DFT results

Task: estimate the rev-vdW-DF2 result for the decomposition of adsorbed BHN(C(CH₃)(NCH₃))(CH₃) to adsorbed BN(C(CH₃)(NCH₃))(CH₃) and adsorbed H over Ru(101̄1).
Answer: B–H distance in the transition state, breaking bond 1.74 Å, magnitude of the TS imaginary frequency with the slab atoms held fixed 674 cm⁻¹, q_Bader(ads) at the TS -0.57 e and E_ZPE(TS) − E_ZPE(IS) -0.06 eV

Task: estimate the rev-vdW-DF2 result for the decomposition of surface-bound BHCl₂ to surface-bound BCl₂ and hydrogen adatom on Rh(100) (remark: the saddle is mainly another motion than the bond's breaking; further bonds break past the saddle).
Answer: B–H distance in the transition state, breaking bond 1.43 Å, magnitude of the TS imaginary frequency with the slab atoms held fixed 158 cm⁻¹, q_Bader(ads) at the TS -0.24 e and E_ZPE(TS) − E_ZPE(IS) -0.02 eV